Simulation summary

With r2SCAN shifted to the HSE06 gap, we obtain for LaCuSnS3 (P21/m) a theoretical onset above band gap of 0.45 eV, an onset of direct absorption at 10 per μm of 2.56 eV, a direct absorption at 589 nm of 2.6 per μm and an efficiency of an ideal solar cell 0.5 μm thick by direct absorption of 18.2 %.
Calculations on Ba2V5O8(PO4)4 (Cm) with r2SCAN+U shifted to the HSE06 gap yield a theoretical onset above band gap of 0.17 eV, an onset of direct absorption at 10 per μm of 1.71 eV, a direct absorption at 589 nm of 0.00 per μm and an efficiency of an ideal solar cell 0.5 μm thick by direct absorption of 11.1 %.